Crystal, Case, Functional, Remark, Result
wurtzite AlN with Gd on 16.7% of the cation sites, "(0001) film at +3% biaxial strain, one quasi-random Al40Gd8N48 cell, single domain", LDA, the same calculation in r2SCAN+rVV10 missed its lab check, "substrate-clamped piezoelectric constant d33,f in the out-of-plane direction 10.21 pm/V"
single Rh adatom on Mo(110)-(2×1)-O with 0.5 ML of O in threefold hollow sites, -, transition-state theory on RPBE with r2SCAN+rVV10's prefactor, "the same calculation in r2SCAN+rVV10 missed its lab check on barriers; the adatom is metastable, as it's lower once it enters or rearranges the surface", single-path hopping rate in the most favourable direction at 25 °C 0.19 s⁻¹; single-path hopping rate in the most favourable direction at 100 °C 85 s⁻¹; single-path hopping rate in the most favourable direction at 250 °C 88000 s⁻¹; single-path hopping rate in the most favourable direction at 400 °C 4.1e+06 s⁻¹
the gas-phase dissociation CuCl(PH3) → CuCl + PH3, -, r2SCAN-D4//ωB97X-D3(BJ), not checked against measurements, BDE at 0 K 2.04 eV
(0001) surface of cobalt carrying 1.2 I per nm² on the terrace, "etch step *CoI + *I → CoI2(g) (the Co is an adatom, and takes I from the terrace), surface area of 0.84 nm² per cell", RPBE//r2SCAN+rVV10, not checked against measurements; the open-shell product is less sure, "maximum energy climb along the path through desorption, from any state to a later one 2.39 eV"